Simulation summary

r²SCAN+rVV10 predicts that ordered Sn0.5Ge0.5Se2 [P-42c, tetragonal] has a F_vib(200 K) of -5 meV/atom. r²SCAN+rVV10 predicts that PSe [C2/m, monoclinic] has a F_vib(298 K) of -17 meV/atom. r²SCAN+rVV10 predicts that Pt(SO4)2 [C2/m] has a F_vib(600 K) of -1 meV/atom. r²SCAN+U predicts that Sr3Co2O4Cl2 [I4/mmm, tetragonal] has a F_vib(50 K) of 43 meV/atom, a F_vib(100 K) of 40 meV/atom, a F_vib(200 K) of 26 meV/atom, a F_vib(298 K) of 2 meV/atom, a F_vib(600 K) of -112 meV/atom and a F_vib(1000 K) of -321 meV/atom.